Compound  Space group  Case  Theory  Remark  Result
cubic niobium  Im-3m  magnesium replacing niobium at the pure screw (1/2)⟨111⟩ dislocation, Burgers vector 1/2⟨111⟩, line along ⟨111⟩, one defect per 8.5 Å of line  DFT-PBEsol  -  Mg nearest-neighbour distance in bulk 2.87 Å; net charge on the magnesium atom from Löwdin population analysis, in the bulk 1.16 e
hexagonal silicon carbide  P6_3mc  substitutional Mg on the Si site at the C core of the basal 30° Shockley partial dislocation, 4H polytype, Burgers vector 1/3⟨1-100⟩, line along ⟨11-20⟩, glide plane (0001), core structure: glide set, with its core atoms paired along the line, one defect per 12.3 Å of line  DFT (r2SCAN)  -  nearest-neighbor distance of Mg in bulk, q = -2 2.08 Å; Löwdin atomic charge on Mg in the bulk (q = -2) 1.58 e
amorphous SiOₓ (x = 1.75) containing one interstitial Mg atom  -  charge +1, mean over cells' lowest sites  DFT (r2SCAN)  this method missed its lab check; the glass is a bond-switching model  minimum interatomic distance to Mg 2.12 Å